DFT results

crystal; case; functional; remark; result
reaction AlH(acac)* → Al(acac)* + H* on Al/Ru-terminated RuAl(110); acac: acetylacetonate; RPBE//rev-vdW-DF2; this method puts whole depositions too far uphill; reaction energy (each species adsorbed separately) 0.17 eV
H-terminated Si(111) (one H per surface Si atom); "etch step (*Si)SiBr3 + HBr(g) → *SiH + SiBr4(g) (HBr breaking the last Si-Si back bond; once the site has reacted with 2 HBr), in-plane cell area of 1.15 nm²"; HSE06-D3(BJ)//r2SCAN+rVV10 with a ωB97M-V cluster correction; "not checked against measurements; may include the relief of strain in an etched pit"; "reaction energy (from the separated reactants to the separated products) -1.14 eV; reaction energy (from the separated reactants to the adsorbed products, before desorption) -1.70 eV; desorption energy of the gaseous product 0.56 eV"
reaction SiCl* + H* → HCl* + Si* on Si-terminated tetragonal MoSi2(112) precovered with 14.5 O per nm²; A = 1.24 nm²; rev-vdW-DF2; "not checked against measurements; the surface itself rearranges; the layer rearranges into a higher form than its reference, and a lower one may exist; the layer has a lower arrangement that the search missed; may include a further rebuilding of the surface"; reaction energy (each species adsorbed separately) 1.62 eV
reaction Ir(C2H4)(Cp)* → Ir(C2H4)* + (Cp)* on Ir(100); -; r2SCAN+rVV10//rev-vdW-DF2; "this method puts whole depositions too far uphill; an adsorbate's ring lies on the surface, and has nearly left its metal"; reaction energy (each species adsorbed separately) -0.75 eV